Task: estimate the binary-encounter-Bethe (BEB) theory on G0W0 levels//ωB97X-D3(BJ) result for gaseous SnMe3(SiCl3) (name: trimethyl(trichlorosilyl)tin) (remark: not checked against measurements).
Answer: electron energy at the peak of the ionization cross section 66 eV

Q: What does binary-encounter-Bethe (BEB) theory on G0W0 levels//ωB97X-D3(BJ) give for gaseous In(OiPr)2 (name: diisopropoxoindium) (remark: not checked against measurements)?
A: The electron energy at the peak of the ionization cross section is 78 eV.

Task: estimate the binary-encounter-Bethe (BEB) theory on G0W0 levels//ωB97X-D3(BJ) result for gaseous In(NH2)2 (name: diamidoindium) (remark: not checked against measurements).
Answer: electron energy at the peak of the ionization cross section 76 eV

Q: What does binary-encounter-Bethe (BEB) theory on G0W0 levels//ωB97X-D3(BJ) give for gaseous SnH2(CO) (name: carbonyldihydridotin) (remark: not checked against measurements)?
A: The electron energy at the peak of the ionization cross section is 60 eV.

Q: What does binary-encounter-Bethe (BEB) theory on G0W0 levels//ωB97X-D3(BJ) give for gaseous P(NH2) (name: amidophosphorus) (remark: not checked against measurements; a ground state's spin is unsure)?
A: The electron energy at the peak of the ionization cross section is 63 eV.

Q: What does binary-encounter-Bethe (BEB) theory on G0W0 levels//ωB97X-D3(BJ) give for gaseous ZnMe(OSiMe3) (name: methyl(trimethylsiloxo)zinc) (remark: not checked against measurements)?
A: The electron energy at the peak of the ionization cross section is 77 eV.

Task: estimate the binary-encounter-Bethe (BEB) theory on G0W0 levels//ωB97X-D3(BJ) result for gaseous AlH(NMe3) (name: hydrido(trimethylamine)aluminium) (remark: not checked against measurements).
Answer: electron energy at the peak of the ionization cross section 62 eV

Q: What does binary-encounter-Bethe (BEB) theory on G0W0 levels//ωB97X-D3(BJ) give for gaseous Sb(OH) (name: hydroxoantimony) (remark: not checked against measurements)?
A: The electron energy at the peak of the ionization cross section is 62 eV.

Q: What does binary-encounter-Bethe (BEB) theory on G0W0 levels//ωB97X-D3(BJ) give for gaseous ZnEt(NiPr2) (name: (diisopropylamido)(ethyl)zinc) (remark: not checked against measurements)?
A: The electron energy at the peak of the ionization cross section is 76 eV.

Q: What does binary-encounter-Bethe (BEB) theory on G0W0 levels//ωB97X-D3(BJ) give for gaseous MeNHNH2 (name: methylhydrazine) (remark: not checked against measurements)?
A: The electron energy at the peak of the ionization cross section is 78 eV.

Task: estimate the binary-encounter-Bethe (BEB) theory on G0W0 levels//ωB97X-D3(BJ) result for gaseous AlH(OSiH3) (name: hydrido(siloxo)aluminium) (remark: not checked against measurements).
Answer: electron energy at the peak of the ionization cross section 64 eV

Task: estimate the binary-encounter-Bethe (BEB) theory on G0W0 levels//ωB97X-D3(BJ) result for gaseous AsH(NEt2)2 (name: bis(diethylamino)arsine) (remark: not checked against measurements).
Answer: electron energy at the peak of the ionization cross section 71 eV

Q: What does binary-encounter-Bethe (BEB) theory on G0W0 levels//ωB97X-D3(BJ) give for gaseous SnCl2(NH3) (name: amminedichlorotin) (remark: not checked against measurements)?
A: The electron energy at the peak of the ionization cross section is 62 eV.

Q: What does binary-encounter-Bethe (BEB) theory on G0W0 levels//ωB97X-D3(BJ) give for gaseous GeH2(CF3) (name: dihydrido(trifluoromethyl)germanium) (remark: not checked against measurements)?
A: The electron energy at the peak of the ionization cross section is 90 eV.

Task: estimate the binary-encounter-Bethe (BEB) theory on G0W0 levels//ωB97X-D3(BJ) result for gaseous PF2Br (name: bromodifluorophosphine) (remark: not checked against measurements).
Answer: electron energy at the peak of the ionization cross section 81 eV

Task: estimate the binary-encounter-Bethe (BEB) theory on G0W0 levels//ωB97X-D3(BJ) result for gaseous SbMe2(iPr) (name: isopropyldimethylantimony) (remark: not checked against measurements).
Answer: electron energy at the peak of the ionization cross section 66 eV